Simulation summary

## reaction Rh(EtCp)(chd)* → Rh(chd)* + (EtCp)* on Rh(111) precovered with 10.2 H per nm², 1.57 nm² cell, chd: 1,3-cyclohexadiene
optB88-vdW//rev-vdW-DF2 results
remark: the same calculation in rev-vdW-DF2 missed its lab check on clean surfaces' barriers; the clean surface's value is doubtful; DFT didn't follow the whole path; the saddle is mainly another motion than the bond's breaking
ΔE_TS relative to the clean surface (gas-phase reference for both): 0.36 eV

## bare cubic TaN(100), distorted, etch step CH3F(g) → CH3 (on 1 Ta) + F (on 1 Ta) (CH3F breaking its C-F bond), cell area 1.54 nm²
r2SCAN+rVV10 results
remark: its electronic state is in doubt; the ideal slab's distortion is peculiar to this cell
ZPE(TS) − ZPE(adsorbed state): -0.11 eV
change in zero-point energy from the separated reactants to the transition state: -0.05 eV
zero-point energy correction to the pre-reaction adsorption energy: 0.05 eV
ΔE_ZPE for the reaction, from isolated reactants to product: -0.04 eV

## O vacancy occupied by a single H atom in amorphous In-Hf-Zn-O (In:Hf:Zn = 3:1:2), 12 electron-trapping sites sampled, Fermi level at the CBM
HSE results
remark: a learned potential made the glass; not checked against measurements
proportion of sites with equilibrium charge state +1: 100 %

## amorphous InGaZnO₄ (a-InGaZnO₄), O atom (bonded to 1 In, 1 Ga and 2 Zn; 2.65 Å from the defect) at an O vacancy with one H 4.2 Å away (charge -1; as H on metal; the missing O was bonded to 2 In, 1 Ga and 1 Zn; the metals nearest to the vacant site are In at 1.6 Å, In at 2.0 Å, Zn at 2.2 Å, Ga at 3.3 Å and Ga at 3.4 Å)
LAK on r2SCAN geometries results
remark: such values missed their lab check; a learned potential made the glass; metals trap two of the electrons, and in HSE06 such forms are almost never as stable as charge +1; the sign means little, as η is near 1
NQCC C_Q for ¹⁷O: 3.43 MHz